Ba4Ta2Se9 (C2/c), neutral vacancy on the Ta sublattice, Ta-rich growth conditions
functional: r²SCAN
ΔE_f: 4.49 eV

PbSc4Hf2O12 (P-1), neutral O vacancy, O-rich
functional: r²SCAN
ΔE_f: 2.69 eV

NiGa2 (Pmm2), neutral vacancy on the Ni sublattice, Ni-rich growth conditions
functional: r²SCAN
ΔE_f: 0.59 eV

PdZn15P32 (P1), neutral vacancy on the Zn sublattice, Zn-rich growth conditions
functional: r²SCAN
ΔE_f: 2.47 eV

Li13Zn11N12 (P1), neutral vacancy on the N sublattice, N-rich growth conditions
functional: r²SCAN
ΔE_f: 0.47 eV

Sr7Pd17 (P-43m), neutral vacancy on the Pd sublattice, Pd-rich growth conditions
functional: r²SCAN
ΔE_f: -0.10 eV

Pb2ZrO6 (Pbcn), neutral vacancy on the O sublattice, O-rich growth conditions
functional: r²SCAN
ΔE_f: 1.79 eV

CaGa4O7 (C2/c), neutral O vacancy, O-rich
functional: HSE
ΔE_f: 4.04 eV

Ti3CuAu2 (P21/m), neutral vacancy on the Cu sublattice, Cu-rich growth conditions
functional: r²SCAN
ΔE_f: 1.60 eV

MgIrO4 (P21/c), neutral vacancy on the O sublattice, O-rich growth conditions
functional: r²SCAN
ΔE_f: 1.96 eV

Sc3SbSe6 (C2/m), neutral Sb vacancy, Sb-rich
functional: r2SCAN+rVV10
ΔE_f: 2.77 eV

Cs5LaBi4Te10 (C2/m), neutral vacancy on the Te sublattice, Te-rich growth conditions
functional: r2SCAN+rVV10
ΔE_f: 2.35 eV

GeSi8 (I41/amd), neutral Si vacancy, Si-rich
functional: r²SCAN
ΔE_f: 3.87 eV

SrFeIr3In2Ge4 (Cm), neutral Sr vacancy, Sr-rich
functional: r²SCAN
ΔE_f: 3.27 eV

Mn2AlC (P63/mmc), neutral vacancy on the Al sublattice, Al-rich growth conditions
functional: r²SCAN
ΔE_f: 2.53 eV

MnAs2O4 (C2), neutral vacancy on the O sublattice, O-rich growth conditions
functional: r2SCAN+U
ΔE_f: 3.40 eV

Y3SbTe6 (C2/m), neutral Sb vacancy, Sb-rich
functional: r2SCAN+rVV10
ΔE_f: 2.11 eV

BeAl2O4 (Fd-3m), neutral O vacancy, O-rich
functional: GGA-PBEsol
ΔE_f: 6.92 eV

ordered CdTe0.0625S0.9375 (Im-3m), neutral vacancy on the Cd sublattice, Cd-rich growth conditions
functional: r2SCAN+rVV10
ΔE_f: 2.53 eV

Al5O6(AsO4) (P2/m), neutral O vacancy, O-rich
functional: r²SCAN
ΔE_f: 1.94 eV

ZrNiSn half-Heusler, neutral vacancy on the Ni sublattice, Ni-rich growth conditions
functional: r²SCAN
ΔE_f: 2.07 eV

BaSr3Ga2Nb2O12 (Ibam), neutral vacancy on the O sublattice, O-rich growth conditions
functional: r²SCAN
ΔE_f: 5.67 eV

LiCa3AlAs2S2 (P21/c), neutral vacancy on the S sublattice, S-rich growth conditions
functional: r2SCAN+rVV10
ΔE_f: 5.42 eV

SiCH2 (P3m1), neutral vacancy on the Si sublattice, Si-rich growth conditions
functional: r²SCAN
ΔE_f: 4.62 eV